Simulation summary

Q: What does DFT-r2SCAN give for F at the coincidence boundary between Ir (111) and hexagonal wurtzite AlN (0001̄) terminated by N (solute at its lowest-energy site, one per 0.77 nm², with AlN strained 1% and 1% to fit a 4:3 surface-cell match at 30° rotation) (remark: an idealized interface, with no sites tried inside the AlN)?
A: The closest F-Al separation at the solute atom is 1.84 Å, the closest F-Ir separation at the solute atom is 2.49 Å, the closest F-N separation at the solute atom is 2.52 Å, the Bader charge of solute F is -0.81 e and the V_Vor(F solute) is 13.3 Å3.